Simulation summary

With r2SCAN + T-matrix and Boltzmann transport, we obtain for an interstitial N atom in 3C-silicon carbide (F-43m, cubic) (neutral, 1 unpaired electron, 1e20 defects/cm³) (remark: this method missed its lab check; leaves out scattering by the defect's spin or reorientation; may not be converged in the phonon mesh) a reduction of the lattice thermal conductivity at 300 K of 51 % and an added thermal resistivity at 300 K of 2.1 m K/kW.

Calculations on N on O's site in wurtzite ZnO (P63mc) (net spin 2 μB at charge +1 and 1 μB at charge 0) with HSE06 + one-dimensional multiphonon theory (remark: one charge is never the lowest (negative U); from an extrapolated curve; other routes probably dominate; depends on where the coupling is taken; such values missed their lab check badly, and real capture can be far faster) yield a direct multiphonon capture cross-section at 300 K (electron capture at charge +1) of 4.2e-20 cm², a direct multiphonon capture cross-section at 150 K (electron capture at charge +1) of 8.7e-22 cm², a direct multiphonon capture cross-section at 450 K (electron capture at charge +1) of 5.5e-19 cm², a direct multiphonon capture coefficient at 300 K (electron capture at charge +1) of 9.8e-13 cm³/s and an activation energy of the capture cross-section near 300 K (electron capture at charge +1) of 0.17 eV.

With PBEsol on r2SCAN geometries, we obtain for the model's only Ta atom bonded to six N and two Ta in the electrode in a stack of amorphous HfO2 layer between (001)-oriented TaN electrodes with an additional 4.8 oxygen atoms per square nanometre (remark: atoms' shifts narrowly missed their lab check; one small model of the interface; the stack has a lower, rebuilt form) an initial-state Ta 4f binding-energy shift (relative to the mean line inside the electrode) of -0.10 eV.

Calculations on the reaction cyclo[CCHCH(O)CH2CH2CH]* → cyclo[CCCH2CH2CH(O)CH]* + H* on Ru(0001) with harmonic transition-state theory on optB88-vdW//rev-vdW-DF2 (remark: the same calculation in rev-vdW-DF2 missed its lab check on barriers) yield a log10 of the forward rate constant in s⁻¹ (200 °C) of 8.7, a log10 of the forward rate constant in s⁻¹ (300 °C) of 9.4, a log10 of the forward rate constant in s⁻¹ (400 °C) of 10.0 and a log10 of the backward rate constant in s⁻¹ (300 °C, per site at unit coverages) of 7.6.

Calculations on a C atom (bonded to 2 H, C and Al; one of 3 alike) of intact adsorbed AlEt3 on fully oxygen-covered TiN(111), with the O adatoms extending the N sublattice and a third of them carrying H (coverage 1.08 per nm²) with PBEsol ΔSCF on r2SCAN+rVV10 geometries (remark: not checked against measurements; an idealized termination; the hole is probably overscreened in this small cell) yield a core-level C 1s binding-energy shift (relative to C bonded to 2 H, C and Al in gaseous AlEt3, after adding the adsorbate-free surface's work function) of -2.19 eV.

Calculations on the reaction SnCl2(g) + H* → SnHCl2* (insertion in a surface bond) at a surface Ge atom on H-terminated Ge(110) (1.36 nm² cell) with transition-state theory on RPBE//r2SCAN+rVV10 (remark: not checked against measurements) yield a log10 of the rate of crossing the barrier in s⁻¹ (from the gas at 1 Torr, per free site, 300 °C) of -13.4, a log10 of the rate of crossing the barrier in s⁻¹ (from the gas at 1 Torr, per free site, 400 °C) of -11.2 and a log10 of the rate of crossing the barrier in s⁻¹ (from the gas at 1 Torr, per free site, 500 °C) of -9.5.

With optB88-vdW//rev-vdW-DF2, we obtain for cleavage of hydrogen from surface-bound CNH, with CN and H both staying adsorbed, on tetragonal WSi2(112) terminated by silicon (remark: not checked against measurements; the surface itself rearranges) a reaction energy (each species adsorbed separately) of -0.35 eV.

Calculations on Zn on the In site in monoclinic IGZO (InGaZnO4) (P2/m, monoclinic) (with its cations ordered, on the In site with 6 O neighbours at a mean 2.19 Å, net spin 1 μB at charge 0 and 0 μB at charge -1, in a metastable form at charge -1) with HISS (remark: the carrier changes its orbital on the way; from an extrapolated curve; such barriers missed their lab check, and real ones can be far lower) yield a classical capture barrier from the configuration-coordinate curves (hole capture at charge -1) of 0.00 eV.

Calculations on the reaction O-H* + MoCl5 → O-MoCl4* + HCl at a full inhibitor layer of acetic acid (bound by AcOH + OH* → C2H3O2* + H2O; 0.7 per nm²) on SiOCH model surface of methylated a-SiO2 (2.8 Si-CH3/nm², 1.4 OH/nm²) (1.45 nm² cell, gas at 10 Pa) with transition-state theory on HSE06-D3(BJ)//r2SCAN+rVV10 (remark: not checked against measurements; one patch of a glass that a learned potential made; the slab may have a lower form; with estimated vibrations) yield a log10 of the net rate per site in s⁻¹, ignoring competing reactions (250 °C) of -16.2, a log10 of the net rate per site in s⁻¹, ignoring competing reactions (400 °C) of -12.8 and a log10 of the net rate per site in s⁻¹, ignoring competing reactions (550 °C) of -10.6.

With PBE0-D3(BJ)/SMD//B3LYP-D4, we obtain for Al–O bond cleavage in Al(OH)2(H2O)-OAl(OH)2(H2O) (a cluster model of Al2O3) by NH3 in aqueous solution (3 further explicit waters, etchant at 1 mol/L, a path on which the metal first binds the new group) (remark: this method missed its lab check; the metal has fewer neighbors than in many solids, so may react far more easily than its film; the metal may hold too few waters; ωB97M-V's barriers on metals are below measured ones; forms with a further bridge, which can be much lower, were left out) a Gibbs energy barrier at 25 °C (largest rise from the reactants or any minimum reached first) of 53.5 kJ/mol and a log10 of the Eyring rate per bond in s⁻¹ (25 °C, 1 mol/L of etchant) of 3.4.

Calculations on an O atom (bonded to 1 In and 2 Ga at 1.81 to 2.22 Å) in amorphous In-Ga-Zn oxide (In:Ga:Zn = 1:4:1) (defect-free, quenched sample 2) with HSE06 on r2SCAN geometries (remark: such values missed their lab check; a learned potential made the glass) yield a quadrupole coupling C_Q of ¹⁷O of 4.70 MHz.

With r2SCAN molecular dynamics, we obtain for the recoil ejection of H from the surface of β-Si3N4(0001) with 6.0 Si-H and 6.0 NH per nm² (kick along the outward normal to the H atom, which has 1 H-Si bond to the surface and is outermost, 1.50 nm² cell at 0 K) (remark: not checked against measurements) a threshold recoil energy of 4.22 eV and a ratio of the threshold recoil energy to the frozen-atom removal energy of 1.03.

With PBEsol on r2SCAN+rVV10 geometries, we obtain for Al in place of Hf at the 180° domain wall on (010) in polar orthorhombic (Pca21) Hf0.5Zr0.5O2 (with the tetragonal pattern kept and the polar layers in register, cations ordered in planes that alternate along c, at -2% biaxial strain across the polar axis, charge -1, defect at (0, 0, 0) of the non-polar parent's cell, one defect per 53 Å² of wall) (remark: not checked against measurements; the periodic cell distorts the wall's potential step; a lower state, in which the wall leaves or distant rows reverse, isn't counted; uncorrected for its images' field, which can attract the wall) a binding energy to the wall (positive if they attract) of 0.318 eV.

Calculations on the gas-phase reaction SiBr → Si + Br with a collision-limit estimate on ωB97M(2)//PBE0-D3(BJ) (remark: not checked against measurements) yield a log10 of an upper bound on the high-pressure rate constant in s⁻¹ (200 °C) of -24.7, a log10 of an upper bound on the high-pressure rate constant in s⁻¹ (300 °C) of -17.8 and a log10 of an upper bound on the high-pressure rate constant in s⁻¹ (400 °C) of -13.0.

With harmonic transition-state theory on r2SCAN+rVV10//rev-vdW-DF2, we obtain for H2(ads) + Cl(ads) → HCl(ads) + H(ads) on Al/Rh-terminated RhAl(110) (remark: the same calculation in rev-vdW-DF2 missed its lab check on barriers) a log10 of the forward rate constant in s⁻¹ (200 °C, per site at unit coverages) of -2.3, a log10 of the forward rate constant in s⁻¹ (300 °C, per site at unit coverages) of 0.4, a log10 of the forward rate constant in s⁻¹ (400 °C, per site at unit coverages) of 2.3 and a log10 of the backward rate constant in s⁻¹ (300 °C, per site at unit coverages) of 10.1.

With scalar-relativistic ωB97M-V, we obtain for a two-atom system of uncharged Kr and Ir in free space (lowest electronic state found, head-on collision, by centre-of-mass energy) (remark: not checked against measurements; lacks spin-orbit coupling, which matters here) a distance of closest approach (at 1 eV) of 2.150 Å, a distance of closest approach (at 3 eV) of 1.938 Å, a distance of closest approach (at 10 eV) of 1.697 Å, a distance of closest approach (at 30 eV) of 1.453 Å and a distance of closest approach (at 100 eV) of 1.180 Å.

Calculations on the surface reaction CCCCC_ads → CCC_ads + C2_ads on NbSi2(10-12), Si termination with harmonic transition-state theory on RPBE//rev-vdW-DF2 (remark: the surface itself rearranges) yield a log10 of the forward rate constant in s⁻¹ (200 °C) of 2.8, a log10 of the forward rate constant in s⁻¹ (300 °C) of 4.7, a log10 of the forward rate constant in s⁻¹ (400 °C) of 5.9 and a log10 of the backward rate constant in s⁻¹ (300 °C, per site at unit coverages) of 1.2.

With DFT (r2SCAN), we obtain for Ru diffusing by the vacancy mechanism in cubic copper (Cu) (Fm-3m, cubic) (on Cu's site, paired with a vacancy of Cu) a Bader charge of Ru (in the lowest state) of -0.25 e, a magnetic moment of Ru (in the lowest state) of 0.0 μB, a relaxation volume (in the lowest state) of -0.5 Å³ and a shortest Ru-Cu distance (in the lowest state) of 2.55 Å.

Calculations on m-phase Hf0.5Zr0.5O2 (P21/c) containing indium at 12.5% and tantalum at 12.5% of all cations (stress-free, one quasi-random Hf12Zr12In4Ta4O64 cell) with DFT-PBEsol (remark: not checked against measurements) yield a calculated band gap (counting any defect levels) of 3.33 eV.

Calculations on Ge replacing Sc in cubic scandium trialuminide (Al3Sc) (Pm-3m, cubic) with DFT (r2SCAN) yield a relaxation volume (216-site supercell) of 1.5 Å³, a distance from the defect atom to the nearest Al atom of 2.85 Å and a Bader charge of the Ge defect atom of -0.80 e.

With DFT-PBEsol, we obtain for the band of the symmetric Si-H stretch of SiH3 bonded to Sn (one mode per cell) at the reacting site after the step SiH4(g) → SiH3* + H* (at the two atoms of one dimer (bare Si and bare Sn)) on Si(001)-2×1 surface without adsorbates (2.4 nm² cell) (remark: the product may have lower forms) a harmonic wavenumber of 2135 cm-1.

With r2SCAN+rVV10, we obtain for SiMe4 adsorbed on bare C54-TiSi2(001) (coverage 0.64 per nm², intact) (remark: the thin slab distorts; the surface is metastable, as it has a lower form) a net Bader charge on the adsorbate of -0.08 e and a work function change on adsorption of -0.45 eV.

Calculations on interstitial H near the interface of Al2O3 on Al0.25Ga0.75N(0001) (4.6 Å into the Al0.25Ga0.75N from interface 1, the Ga face, (0001), of Al0.25Ga0.75N against Al2O3, bonded to 1 N at charge +1, bonded to 1 Al + 2 Ga at charge -1) with hybrid DFT (HSE06) (remark: one site in one model; a metastable level; the H stays a proton, with its electrons on the stack's own atoms; its depth differs with its charge; this method missed its lab check) yield a transition level above valence band of Al0.25Ga0.75N (0/-1) of 2.10 eV, a transition level below conduction band of Al0.25Ga0.75N (0/-1) of 1.62 eV, a transition level above valence band of amorphous Al2O3 (0/-1) of 2.31 eV and a transition level below conduction band of amorphous Al2O3 (0/-1) of 3.13 eV.

With transition-state theory on rev-vdW-DF2//r2SCAN+rVV10, we obtain for the reaction Mo(cht)(CO)3 → C10H7MoO3* + H* (by C-H scission; Mo(cht)(CO)3 = tricarbonyl(cycloheptatriene)molybdenum) at a full inhibitor layer of (dimethylamino)trimethylsilane (bound by SiMe3(NMe2) → SiC5H14N* + ½ H2; 2.0 per nm²) on bare W(110) (1.48 nm² cell, gas at 10 Pa) (remark: not checked against measurements; assumes that the H is carried off; the inhibitors move aside, over an unknown barrier; with estimated vibrations) a log10 of the net rate per site in s⁻¹, ignoring competing reactions (150 °C) of -13.9, a log10 of the net rate per site in s⁻¹, ignoring competing reactions (250 °C) of -12.2 and a log10 of the net rate per site in s⁻¹, ignoring competing reactions (350 °C) of -10.9.